Simulation summary

compound; space group; method; bulk/shear modulus ratio; P-wave velocity V_P [km s⁻¹]; v_t [km s⁻¹]; average sound velocity [km s⁻¹]; Debye characteristic temperature [K]; κ_min [W/mK]
NaCuZr2F11; P-1, no. 2; r2SCAN meta-GGA; 1.47; 4.44; 2.65; 2.93; 362; 0.93